Calculated properties

Q: What does DFT-r2SCAN give for cesium cobalt hafnium fluoride (CsCoHfF7) in #63?
A: The max. atomic spin moment ms is 2.780 μB.